First-principles data

| crystal | symmetry | case | method | remark | electron band mass [m0] |
|---|---|---|---|---|---|
| In2GaAl2As5 | Imm2 | - | PBEsol | - | 0.04 |
| O6Sb2Sr | C2/m, No. 12 | - | HSE06 | - | 0.41 |
| As2Li4Sr | R-3m, No. 166 | - | LDA | - | 0.38 |
| GeHg2S2Si | Pc, No. 7 | - | MS-B86bl | doubtful: the gap is so narrow that the bands may be inverted | 0.33 |
| MoTe2 | P-6m2, No. 187 | two-dimensional structure, 4L | HSE12 | doubtful | 0.44 |
| In2SSi2Te5 | - | two-dimensional structure | r2SCAN | - | 0.37 |
| Cs3AgO | P63/mmc | - | HLE17 | doubtful | 0.80 |
| Cd3Se2Te4Zn3 | Cm, No. 8 | - | r2SCAN | - | 0.10 |
| SSeSn | C2/c, No. 15 | two-dimensional structure, 1L | mBEEF | doubtful | 0.38 |
| Al4As4K3O2Rb | P1, No. 1 | - | mBEEF | - | 0.34 |
| MgCdSe2 | P-4m2 | - | r2SCAN | - | 0.17 |
| AgInSTe | Cc, No. 9 | - | MS1 | - | 0.08 |
| HfI2Se2 | P-1, No. 2 | - | GLLB-SC | - | 1.57 |
| CsAuSe2S | C2/c | - | r2SCAN | - | 0.50 |
| CuKTe | P-6m2, No. 187 | - | HLE16 | - | 0.20 |
| AgCl3Mg | R-3, No. 148 | - | r2SCAN-L | - | 0.37 |